First-principles data

We ran vdW-DF-cx on Cd substituting for Li (next to 8 Li) in Li3In in Fm-3m (1 in 24) and found that its mean density of states in a window of roughly ±0.4 eV centred on EF is 0.372 states/eV per atom.